DFT results

spinel HgIn2S4 | DFT (r2SCAN) | phonon-screened binding energy E_b of the lowest-energy exciton 0.0039 eV | radius of the lowest excitonic state with phonon screening 100.3 Å | relative decrease in lowest-exciton binding energy from ionic screening 79 % | phonon energy ħω below which 90% of the lattice screening arises 39 meV
LiBS2 [I-42d] | DFT (r2SCAN) | phonon-screened binding energy E_b of the lowest-energy exciton 0.0724 eV | radius of the lowest excitonic state with phonon screening 13.2 Å | phonon energy ħω below which 90% of the lattice screening arises 91 meV | relative decrease in lowest-exciton binding energy from ionic screening 40 % | binding energy of the direct exciton normalized to the energy of the highest-lying polar phonon modes 0.80
cubic Na3SbSe4 | r²SCAN+rVV10 | phonon-screened binding energy E_b of the lowest-energy exciton 0.0747 eV | radius of the lowest excitonic state with phonon screening 10.0 Å | phonon energy ħω below which 90% of the lattice screening arises 33 meV | relative decrease in lowest-exciton binding energy from ionic screening 48 % | binding energy of the direct exciton normalized to the energy of the highest-lying polar phonon modes 2.26
Zn4PTe2I [I-4] | DFT (r2SCAN) | phonon-screened binding energy E_b of the lowest-energy exciton 0.0129 eV | radius of the lowest excitonic state with phonon screening 49.8 Å | relative decrease in lowest-exciton binding energy from ionic screening 46 % | phonon energy ħω below which 90% of the lattice screening arises 45 meV
sodium tin selenide (Na2SnSe3) [Cmc2_1] | r²SCAN+rVV10 | phonon-screened binding energy E_b of the lowest-energy exciton 0.0984 eV | radius of the lowest excitonic state with phonon screening 11.0 Å | phonon energy ħω below which 90% of the lattice screening arises 35 meV | relative decrease in lowest-exciton binding energy from ionic screening 37 % | binding energy of the direct exciton normalized to the energy of the highest-lying polar phonon modes 2.84
lithium gallium aluminum oxide (Li2GaAlO4) [P2_1] | r²SCAN+rVV10 | phonon-screened binding energy E_b of the lowest-energy exciton 0.2931 eV | radius of the lowest excitonic state with phonon screening 4.7 Å | relative decrease in lowest-exciton binding energy from ionic screening 49 % | phonon energy ħω below which 90% of the lattice screening arises 109 meV
antifluorite Na2Te | r²SCAN+rVV10 | phonon-screened binding energy E_b of the lowest-energy exciton 0.0983 eV | radius of the lowest excitonic state with phonon screening 12.5 Å | phonon energy ħω below which 90% of the lattice screening arises 24 meV | relative decrease in lowest-exciton binding energy from ionic screening 38 % | binding energy of the direct exciton normalized to the energy of the highest-lying polar phonon modes 4.17